Crystal; Symmetry; Case; Theory; Remark; Defect formation enthalpy ΔH_f [eV]
SnSiC2; P3m1, No. 156; neutral Sn_Si center (site 3 of 3), 36-atom supercell, referenced to the pure elements; DFT (PBEsol); -; 1.30
FeSi-type ruthenium monosilicide; P213, No. 198; neutral Si_Ru center, 32-atom cell, Si-rich growth conditions; DFT (PBE); -; 0.88
GeSi11; P3m1; neutral Si vacancy (site 10 of 11), 36-atom cell, Si-rich; MACE-MPA-0 (machine-learned potential); -; 2.81
stannite-type Cu2HgSnSe4; -; neutral Se_i center, 32-atom supercell, referenced to the pure elements; PET-MAD-S 1.6 (machine-learned potential); -; 1.69
TaNb4N5; P-6m2, No. 187; neutral V_Nb center (site 1 of 2), 40-atom supercell, referenced to the pure elements; PET-OMAD-S (machine-learned potential); -; 3.00
Cu2GaInO4; P-3m1, No. 164; neutral V_In center, 32-atom supercell, referenced to the pure elements; DFT (PBEsol); -; 5.58
Be4Se3S; P-43m, No. 215; neutral O_i center, 64-atom supercell, referenced to the pure elements; DFT (PBE); -; -0.29
IGZO (InGaZnO4); R3m, No. 160; neutral Li_i center, 28-atom supercell, referenced to the pure elements; DFT (PBE); doubtful: it includes the strain energy of another functional's geometry; 0.15
In2AsP; P-4m2, No. 115; neutral V_As center, 32-atom supercell, referenced to the pure elements; DFT (r2SCAN); doubtful: it includes the strain energy of another functional's geometry; 2.75
Cr4S3Se3; R3, No. 146; neutral V_Cr center (site 2 of 4), 30-atom supercell, referenced to the pure elements; DFT (r2SCAN); -; 3.49
wurtzite gallium nitride; P63mc, No. 186; neutral H_i center, 36-atom cell, Ga-rich growth conditions; PET-OMat-S (machine-learned potential); -; 1.49
Zr3TiN4; P4/mmm, No. 123; neutral V_Ti center, biaxially strained by +0.75% in the (001) plane, supercell of 32 atoms, pure-element chemical potentials; PET-MAD-S 1.6 (machine-learned potential); -; 2.26
RhAl3; Pm-3m; neutral Al vacancy, 32-atom cell, Al-rich; DFT (PBEsol); -; 0.34
Sc2TiSiO7; Cm, No. 8; neutral V_Sc center, 33-atom supercell, referenced to the pure elements; DFT (r2SCAN); doubtful: it includes the strain energy of another functional's geometry; 14.83
Ge7Si; Amm2, No. 38; neutral H_i center, 32-atom cell, Ge-rich growth conditions; DFT (PBEsol); -; 1.36
ZrTi5N6; C2/m; neutral Ti vacancy (site 2 of 3), 36-atom cell, from the pure elements; DFT (PBEsol); -; 4.00
PtSeTe; P3m1; neutral Pt-on-Te antisite, 27-atom cell, from the pure elements; DFT (PBEsol); doubtful: it includes the strain energy of another functional's geometry; 1.25
HfZrS2Te2; Pm; neutral Hf vacancy (site 2 of 2), 24-atom cell, from the pure elements; PBE+D3(BJ); -; 4.74
Mo2S3Se; P3m1; neutral S-on-Mo antisite (next to 6 S), 24-atom cell, from the pure elements; PBE+D3(BJ); -; 6.19
Li4NI; R-3m, No. 166; neutral V_Li center (6-fold site), 24-atom supercell, referenced to the pure elements; SevenNet-0 (machine-learned potential); -; 0.60
tungsten ditelluride (WTe2); -; neutral Te_W center in a sheet, 36-atom cell, W-rich growth conditions; DFT (PBEsol); -; 3.49
TaWMo4P6; Pmm2; neutral P vacancy (site 2 of 4), 24-atom cell, from the pure elements; SevenNet-0 (machine-learned potential); -; 2.28
HfMoN2; P3m1; neutral Hf vacancy, 36-atom cell, from the pure elements; DFT (r2SCAN); -; 0.08
VMo3N4; P-3m1; neutral B interstitial, 32-atom cell, from the pure elements; DFT (r2SCAN); -; 4.36
Ni2P; P31m; neutral P-on-Ni antisite (11-fold site), 27-atom cell, P-rich; DFT (PBE); -; 1.68
ZrCr2N3; Fmmm, No. 69; neutral C_i center, 24-atom supercell, referenced to the pure elements; PET-OMat-S (machine-learned potential); -; 2.36
pentatitanium trisilicide (Ti5Si3); P63/mcm, No. 193; neutral V_Si center, 32-atom cell, Si-rich growth conditions; DFT (r2SCAN); -; 4.09
BiSb3Te6; Cm, No. 8; neutral V_Te center (site 1 of 6), 30-atom supercell, referenced to the pure elements; r²SCAN+rVV10; doubtful: it includes the strain energy of another functional's geometry; 1.45
3C-silicon carbide; -; neutral C_Si center, 54-atom cell, Si-rich growth conditions; DFT (r2SCAN); -; 4.69
Ge2BiSbTe5; R3m, No. 160; neutral F_i center, 36-atom supercell, referenced to the pure elements; SevenNet-l3i5 (machine-learned potential); doubtful: it includes the strain energy of another functional's geometry; -1.78
Ge5Sn; P3m1, No. 156; neutral V_Ge center (site 4 of 5), 24-atom cell, Sn-rich growth conditions; MACE-MPA-0 (machine-learned potential); -; 1.79
Ga2In3As5; Cm, No. 8; neutral V_As center (site 4 of 5), 40-atom supercell, referenced to the pure elements; MACE-MPA-0+D3(BJ) (machine-learned potential); doubtful; 2.13